Computed values

Task: estimate the WC result for AuNiO₂ [P-4m2] (+1.2% uniaxial strain along [110]).
Answer: density of states within about 0.2 eV of the Fermi level 0.683 states/eV per atom

Q: What does MS2 give for MnP-type WP?
A: The density of states within about 0.2 eV of the Fermi level is 0.394 states/eV per atom.

Task: estimate the DFT-PBE result for half-Heusler MgNiBi (at 3 GPa).
Answer: density of states within about 0.2 eV of the Fermi level 0.481 states/eV per atom and mean Fermi velocity 6.766 10⁵ m/s

Q: What does DFT (r2SCAN) give for HfNb3N4 [Imm2] (+1% biaxial strain in the (100) plane)?
A: The density of states within about 0.2 eV of the Fermi level is 0.342 states/eV per atom, the energy relative to the unstrained cell is 4.262 meV/atom and the mean in-plane stress, positive in tension is 6.354 GPa.

Q: What does vdW-DF-cx give for IrNi₂Cu₂Al₅ [Cm] (+2% biaxial strain in the (001) plane)?
A: The density of states within about 0.2 eV of the Fermi level is 0.367 states/eV per atom.

Q: What does DFT (r2SCAN) give for WTiTe₄ [Cm]?
A: The density of states within about 0.2 eV of the Fermi level is 0.492 states/eV per atom.

Task: estimate the WC result for cubic NbN (at 1.5 GPa).
Answer: density of states within about 0.2 eV of the Fermi level 0.469 states/eV per atom

Task: estimate the BLYP result for CuIn₂SnO₆ [P-6m2].
Answer: density of states within about 0.2 eV of the Fermi level 0.519 states/eV per atom and largest spin moment on one atom 0.000 μB

Q: What does DFT (LDA) give for AgNiAsCl [R3m] (remark: doubtful: the average over energy may be far from the value at the Fermi level itself, and can even change the other way)?
A: The density of states within about 0.2 eV of the Fermi level is 0.608 states/eV per atom.

Q: What does DFT-PBE give for rock-salt YAs [Fm-3m] (at 1.5 GPa)?
A: The density of states within about 0.2 eV of the Fermi level is 0.112 states/eV per atom.

Task: estimate the DFT (r2SCAN) result for Pd (-1% biaxial strain in the (110) plane).
Answer: density of states within about 0.2 eV of the Fermi level 2.040 states/eV per atom, mean Fermi velocity 2.930 10⁵ m/s, energy relative to the unstrained cell 1.896 meV/atom and mean in-plane stress, positive in tension -2.031 GPa

Task: estimate the DFT (r2SCAN) result for TaWO5 [Amm2] (+4.5% biaxial strain in the (100) plane).
Answer: density of states within about 0.2 eV of the Fermi level 0.347 states/eV per atom

Q: What does DFT (r2SCAN) give for BaN₂ [C2/c] (-2.4% uniaxial strain along [100])?
A: The density of states within about 0.2 eV of the Fermi level is 0.484 states/eV per atom, the energy relative to the unstrained cell is 1.728 meV/atom and the uniaxial stress, positive in tension is -1.224 GPa.

Q: What does revPBE give for delta-VN?
A: The density of states within about 0.2 eV of the Fermi level is 0.831 states/eV per atom and the mean Fermi velocity is 4.445 10⁵ m/s.

Task: estimate the DFT-PBE result for Pt₄Pd₂Si₃ [Amm2] (+3.38% shear strain between [010] and [100]).
Answer: density of states within about 0.2 eV of the Fermi level 0.232 states/eV per atom, energy relative to the unstrained cell 4.304 meV/atom and shear stress 2.779 GPa

Q: What does optB86b-vdW give for ZrTiSiGe [Pmm2]?
A: The density of states within about 0.2 eV of the Fermi level is 0.404 states/eV per atom.

Task: estimate the DFT-PBE result for WAl₂ [I4/mmm].
Answer: density of states within about 0.2 eV of the Fermi level 0.794 states/eV per atom and mean Fermi velocity 3.789 10⁵ m/s

Q: What does DFT-PBE give for TaV2MoSe6 [R3] (+1.5% biaxial strain in the (0001) plane) (remark: doubtful)?
A: The density of states within about 0.2 eV of the Fermi level is 0.467 states/eV per atom, the largest spin moment on one atom is 1.936 μB, the energy relative to the unstrained cell is 1.889 meV/atom and the mean in-plane stress, positive in tension is 1.040 GPa.

Task: estimate the PBE+D3(BJ) result for Pb3C2Ge [Imm2].
Answer: density of states within about 0.2 eV of the Fermi level 0.163 states/eV per atom

Task: estimate the SCAN result for Hf₂Zr₂Si₃Ge [Pm] (+2.4% biaxial strain in the (001) plane, other dimensions held).
Answer: density of states within about 0.2 eV of the Fermi level 0.264 states/eV per atom

Q: What does DFT-PBEsol give for Li₄CuF₅ [I4/mmm]?
A: The density of states within about 0.2 eV of the Fermi level is 0.075 states/eV per atom, the shear modulus (Hill average) is 20.52 GPa, the Young's modulus (Hill average) is 55.63 GPa, the elastic constant C11 is 132.6 GPa, the elastic constant C12 is 65.55 GPa and the elastic constant C13 is 46.29 GPa.

Q: What does DFT-PBEsol give for Ir2PtNiSi4 [Pm] (-3% biaxial strain in the (100) plane)?
A: The density of states within about 0.2 eV of the Fermi level is 0.267 states/eV per atom, the energy relative to the unstrained cell is 30.37 meV/atom and the mean in-plane stress, positive in tension is -11.65 GPa.

Task: estimate the DFT-PBEsol result for LiCa2Tl [Fm-3m].
Answer: density of states within about 0.2 eV of the Fermi level 0.495 states/eV per atom, mean Fermi velocity 3.450 10⁵ m/s, shear modulus (Hill average) 21.38 GPa, Young's modulus (Hill average) 51.69 GPa, elastic constant C11 46.13 GPa and elastic constant C12 21.35 GPa

Q: What does WC give for a nanosheet of SiTe₂?
A: The density of states within about 0.2 eV of the Fermi level is 0.451 states/eV per atom.

Task: estimate the vdW-DF result for NiCoO₂ [R-3m] (on the lattice of PtCoO2) (remark: doubtful).
Answer: density of states within about 0.2 eV of the Fermi level 0.743 states/eV per atom and spin polarisation near the Fermi level -46.74 %

Task: estimate the DFT (r2SCAN) result for PtVCSn [P3m1] (at 12 GPa).
Answer: density of states within about 0.2 eV of the Fermi level 0.521 states/eV per atom

Q: What does optB88-vdW give for LaYPt₄Si₄ [Cmmm] (+1% uniaxial strain along [100], other dimensions held)?
A: The density of states within about 0.2 eV of the Fermi level is 0.362 states/eV per atom.

Q: What does BLYP give for a nanosheet of Fe₂STe (+4.8% uniaxial strain in its plane, at right angles to a shortest lattice vector, other dimensions held)?
A: The density of states within about 0.2 eV of the Fermi level is 0.697 states/eV per atom.

Q: What does DFT-PBE give for SbBP₂ [P3m1]?
A: The density of states within about 0.2 eV of the Fermi level is 0.289 states/eV per atom, the mean Fermi velocity is 3.703 10⁵ m/s, the elastic constant C11 is 140.6 GPa, the elastic constant C12 is 10.16 GPa, the elastic constant C13 is -3.56 GPa and the elastic constant C33 is 13.81 GPa.

Task: estimate the DFT-PBEsol result for Zr₄WC₅ [R-3m] (+1.2% uniaxial strain along [0001]).
Answer: density of states within about 0.2 eV of the Fermi level 0.236 states/eV per atom, energy relative to the unstrained cell 2.045 meV/atom and uniaxial stress, positive in tension 4.780 GPa

Task: estimate the DFT (LDA) result for TlBi [R-3m].
Answer: density of states within about 0.2 eV of the Fermi level 0.599 states/eV per atom

Q: What does DFT-PBE give for BaIn₂SnO₆ [P4/mmm]?
A: The density of states within about 0.2 eV of the Fermi level is 0.872 states/eV per atom.